crystal & system & method & remark & isotropic ¹⁷⁷Hf hyperfine coupling a [MHz] & axial ¹⁷⁷Hf hyperfine coupling b (A∥ = a + 2b) [MHz] \\
\hline
baddeleyite-type hafnium oxide & pair made of Sr on the Hf site and Ta on the Hf site, charge -2, spin 1/2, about C1 symmetry, nucleus: Hf with 7 O at 2.05 to 2.23 Å, 3.4 Å from the atom with the most spin & PBEsol on HSE06 geometries & hardly checked against measurements for such a metal; the isotropic part lacks core polarization & 22.7 & -0.42 \\